Q: What does DFT-PBE give for GaAlPSb (Pmm2) (remark: doubtful: the gap is so narrow that the bands may be inverted)?
A: The hole effective mass (harmonic mean over directions) is 0.130 m₀.

Task: estimate the DFT (LDA) result for defect chalcopyrite CdGa$_2$Se$_4$ (ε$_{biax}$ = +3% in the (001) plane).
Answer: hole effective mass (harmonic mean over directions) 0.266 m₀, strain energy E$_s$ 5.899 meV atom⁻¹ and average in-plane stress (tensile positive) 1.232 GPa

Task: estimate the DFT (r2SCAN) result for BaSrF$_2$Cl$_2$ (Imma) (+1.5% uniaxial strain parallel to [001]).
Answer: hole effective mass (harmonic mean over directions) 1.785 m₀, strain energy E$_s$ 0.508 meV atom⁻¹ and tension-positive uniaxial stress 0.602 GPa

Q: What does DFT-PBEsol give for Y3Au3Sb4 (I-43d) (+2.4% biaxial strain in the (001) plane)?
A: The hole effective mass (harmonic mean over directions) is 0.850 m₀, the strain energy E$_s$ is 12.51 meV atom⁻¹ and the average in-plane stress (tensile positive) is 3.450 GPa.

Task: estimate the DFT (r2SCAN) result for SnGeSi$_2$O$_8$ (Imm2) ((010)-plane biaxial strain: +2%, cell clamped out of plane).
Answer: hole effective mass (harmonic mean over directions) 1.378 m₀

Task: estimate the DFT (LDA) result for cubic PbTiO$_3$.
Answer: hole effective mass (harmonic mean over directions) 0.435 m₀

Task: estimate the DFT-PBE result for rhombohedral BaTiO$_3$ (remark: doubtful).
Answer: hole effective mass (harmonic mean over directions) 1.663 m₀

Task: estimate the DFT-PBE result for ScGaO3 (C2/m) (on the lattice of LuGaO3) (remark: doubtful).
Answer: hole effective mass (harmonic mean over directions) 1.540 m₀

Task: estimate the WC result for Cs3GaP2 (C2/c) (remark: doubtful).
Answer: hole effective mass (harmonic mean over directions) 2.092 m₀

Task: estimate the DFT (r2SCAN) result for rocksalt SrS (Fm$\bar{3}$m) (+2% uniaxial strain parallel to [001]).
Answer: hole effective mass (harmonic mean over directions) 0.570 m₀, strain energy E$_s$ 3.594 meV atom⁻¹ and tension-positive uniaxial stress 2.008 GPa

Task: estimate the AM05 result for CdZnS$_2$ (P$\bar{4}$m2).
Answer: hole effective mass (harmonic mean over directions) 0.342 m₀

Task: estimate the DFT-PBEsol result for Ga8PAs6Sb (Pmm2).
Answer: hole effective mass (harmonic mean over directions) 0.062 m₀